Computed values

Q: What does LAK on r2SCAN geometries give for an In atom (bonded to 6 O; 3.69 Å from the defect) at interstitial H (charge -1; as H on metal; nearest metals Zn at 1.7 Å, In at 1.9 Å, Zn at 2.8 Å, Zn at 3.0 Å and Zn at 3.4 Å) in amorphous InZnO_x (In/Zn = 2/1) (remark: such values missed their lab check, which had only other elements; a learned potential made the glass; usually not the lowest form at this charge; includes a lasting rearrangement of the glass)?
A: The quadrupole coupling C_Q of ¹¹⁵In is 173 MHz.

Q: What does HSE06 on r2SCAN geometries give for an In atom (bonded to 5 O; to 7 O without the defect; 2.84 Å from the defect) at interstitial H (charge -1; as H on metal; nearest metals In at 1.9 Å, In at 2.1 Å, Ga at 2.3 Å, Ga at 2.6 Å and In at 2.8 Å) in non-crystalline In–Ga–Zn oxide with [In]:[Ga]:[Zn] = 10:1:1 (remark: such values missed their lab check, which had only other elements; a learned potential made the glass; usually not the lowest form at this charge)?
A: The quadrupole coupling C_Q of ¹¹⁵In is 225 MHz.

Task: estimate the LAK on r2SCAN geometries result for an In atom (bonded to 5 O at 2.04 to 2.23 Å) in amorphous InGaO_x (In/Ga = 2/1) (defect-free, quenched sample 6) (remark: such values missed their lab check, which had only other elements; a learned potential made the glass).
Answer: quadrupole coupling C_Q of ¹¹⁵In 206 MHz

Q: What does LAK on r2SCAN geometries give for an In atom (bonded to 6 O at 2.07 to 2.39 Å) (the lower in coupling of 2 such) in amorphous InZnO_x (In/Zn = 5/1) (defect-free, quenched sample 3) (remark: such values missed their lab check, which had only other elements; a learned potential made the glass)?
A: The quadrupole coupling C_Q of ¹¹⁵In is -294 MHz.